PBE run on Ti2NbIr2Ni [Pmma] finished: unit-cell parameter a = 13.43 angstrom, cell length b = 2.915 angstrom, cell parameter along the c axis = 4.577 angstrom
PBE+U run on KAgMnO2 [Ama2] finished: unit-cell parameter a = 7.018 angstrom, cell length b = 10.16 angstrom, cell parameter along the c axis = 9.497 angstrom